HSE06+D3 gives orthorhombic LaI2Br (space group Cmc2_1) a calculated E_gap of 2.79 eV.
GGA-PBEsol gives orthorhombic MgGeN2 (space group Pna2_1) a net magnetization of 0.00 μB per atom.